{"compound": "BaKF3", "space_group": "Pm-3m", "method": "DFT (r2SCAN)", "formation energy [eV per atom]": -3.4}
{"compound": "Fe3MnLa2Si4", "space_group": "C222", "method": "DFT (r2SCAN)", "formation energy [eV per atom]": -0.5}
{"compound": "Na(ClO4)He4", "space_group": "F-43m", "method": "PBE0", "formation energy [eV per atom]": -0.3}
{"compound": "CaKrCl2", "space_group": "R-3m", "method": "r2SCAN+rVV10", "formation energy [eV per atom]": -2.1}
{"compound": "K3Th2Cl9", "space_group": "P63/mmc", "method": "r2SCAN+rVV10", "formation energy [eV per atom]": -2.2}
{"compound": "ScOBr", "space_group": "Pmmn", "method": "r2SCAN+D4", "formation energy [eV per atom]": -3.1}
{"compound": "Fe2PbBaO5", "space_group": "Imma", "method": "DFT (r2SCAN)", "formation energy [eV per atom]": -1.9}
{"compound": "Fe3CoBa4O11", "space_group": "I4mm", "method": "DFT (r2SCAN)", "formation energy [eV per atom]": -2.2}